ωB97X-D3(BJ) predicts that the gas-phase reaction Hf(CH3)2Cp2 + Si(NH2)4 → Hf(CH3)2(NH2)Cp + Si(NH2)3(cyclo[CHCHCHCHCH]) (second reactant: a molecular model of an amino group; surface modeled: silicon nitride) has a R_Hf–C (reacting bond in reactant 1) of 2.50 Å, a Mayer bond order (MBO) of the reactive Hf–C bond in the first reactant of 1.67, a Hirshfeld atomic charge on hafnium in reactant 1 of 0.53 e, a second reactant's reacting Si–N bond length of 1.72 Å, a Mayer's bond order for the reacting silicon-nitrogen bond in the second-listed reactant of 1.18 and a Hirshfeld charge of the silicon atom in the second reactant of 0.46 e.